DFT results

Q: What does r2SCAN meta-GGA give for Sc2PaMoO8 (Cmmm)?
A: The ΔH_f is -3.3 eV atom⁻¹.

Task: estimate the r2SCAN+rVV10 result for ULiRbSe3 (P21/m, no. 11).
Answer: local magnetic moment on U 1.98 μB

Q: What does r2SCAN+U give for CoZn2Rb3F9 (P-3m1, no. 164)?
A: The ΔH_f is -2.8 eV atom⁻¹.

Q: What does r2SCAN meta-GGA give for Zr3S (I-4, no. 82) (remark: metallic, and in good metals electrons carry most of the heat)?
A: The ratio of bulk modulus to shear modulus is 2.10, the P-wave velocity V_P is 5.51 km/s, the speed of sound (transverse waves) is 2.97 km/s, the mean acoustic wave velocity is 3.32 km/s, the T_D is 367 K and the minimal lattice thermal conductivity (k_min) is 0.88 W/m-K.

Task: estimate the r2SCAN meta-GGA result for Y6Ir5Ag (Immm).
Answer: imaginary dielectric function ε_2 (interband only) at 3 eV 8.8 and imaginary dielectric function ε_2 (interband only) at 5 eV 11

Q: What does r2SCAN+U give for Tc2NiKO8 (C2/m, no. 12)?
A: The K 3p orbital occupancy per atom is 6.0, the centroid of the occupied K 3p PDOS (E_F = 0) is -13.98 eV, the Ni 3d orbital occupancy per atom is 8.2, the centroid of the occupied Ni 3d PDOS (E_F = 0) is -4.53 eV, the Tc 4d orbital occupancy per atom is 4.3 and the centroid of the occupied Tc 4d PDOS (E_F = 0) is -7.31 eV.

Task: estimate the r2SCAN meta-GGA result for MnCr3Ta4 (P4/mmm, no. 123).
Answer: Ta 5d orbital occupancy per atom 4.0, centroid of the occupied Ta 5d PDOS (E_F = 0) -2.29 eV, Cr 3d orbital occupancy per atom 5.2, centroid of the occupied Cr 3d PDOS (E_F = 0) -1.56 eV, Mn 3d orbital occupancy per atom 6.0 and centroid of the occupied Mn 3d PDOS (E_F = 0) -1.68 eV

Q: What does r2SCAN meta-GGA give for Al3Ir4Mn (Pmmm, no. 47)?
A: The rigidity modulus is 127 GPa, the Young's modulus E is 324 GPa, the Poisson's ratio (μ) is 0.28, the mass density is 13.9 g/cc, the bulk modulus (K) is 241 GPa and the elastic anisotropy (universal index) is 0.23.